Computed values

formula	system	functional	summed spin population Σρ(Cu) [electrons]	summed spin population Σρ(Mg) [electrons]	summed spin population Σρ(O) [electrons]
magnesia	Cu dopant on a Mg site, charge +1, spin 1, about Oh symmetry	PBEsol on HSE06 geometries	0.89	0.03	1.09